DFT results

Crystal & Case & Method & Result \\
\hline
aqueous [Ga(S2O3)(H2O)5]⁺ & octahedral, singlet, ligand bound by 1 S; ligand, in any protonation state: thiosulfate & B3LYP-D4/C-PCM with no outer waters & O–H distance for the bond involving the most positive hydrogen atom 0.974 Å; vibrational zero-point energy 375.4 kJ mol⁻¹; coordination number of Ga 6 \\
aqueous [ZrF4(H2O)4] & dodecahedral, singlet & B3LYP-D4/C-PCM with no outer waters & O–H distance for the bond involving the most positive hydrogen atom 0.971 Å; vibrational zero-point energy 279.5 kJ mol⁻¹; coordination number of Zr 8 \\
[TiF$_2$(H$_2$O)$_4$]⁺(aq) & octahedral, doublet & B3LYP-D4/C-PCM with no outer waters & O–H distance for the bond involving the most positive hydrogen atom 0.972 Å; vibrational zero-point energy 265.5 kJ mol⁻¹; coordination number of Ti 6 \\
[TeO(HO$_2$)$_2$(OH)$_3$]⁻ in aqueous solution & octahedral, singlet, ligand bound by 2 O, protonated at O ×2; ligand, in any protonation state: peroxide & B3LYP-D4/C-PCM with no outer waters & O–H distance for the bond involving the most positive hydrogen atom 0.977 Å; vibrational zero-point energy 201.3 kJ mol⁻¹; coordination number of Te 6 \\